First-principles data

crystal, system, functional, remark, smallest bonded C–O distance [Å], longest C–O bond length [Å], bond length d(C-C) [Å], z coordinate relative to the highest non-hydrogen atom of the slab without adsorbate [Å]
"HfO₂(-111) (monoclinic, clean surface)", "C atom (in C2F3O2; bonded to 2 O and C) of reacted CF3COOH (split into C2F3O2 (on Hf) and H (on O)), surface concentration Γ = 0.76 nm⁻²", r2SCAN+rVV10, other products may be lower, 1.24, 1.26, 1.55, 1.3